Simulation summary

Formula, Space group, Case, Functional, Result
tetragonal TiZrBi, "I4/mmm, #139", -, r2SCAN meta-GGA, crystal density 8.623 g cm⁻³; average nearest-neighbour interatomic distance 2.902 angstrom; lattice parameter along the a axis 4.202 angstrom; c 15.18 angstrom; average Ti-site bond length (5 nearest neighbors) 2.953 angstrom
cubic GaAl3N4, "P-43m, #215", "biaxial ε_∥ = +1.5%, (001) plane", r2SCAN meta-GGA, elastic strain energy 4.064 meV per atom; half-trace of the in-plane stress tensor (compression negative) 4.089 GPa
CsKMg2As2, P4mm, -, DFT-LDA, formation enthalpy -0.72 eV/atom
rhombohedral YCrF6, "R-3, #148", -, r2SCAN meta-GGA, formation enthalpy -3.75 eV/atom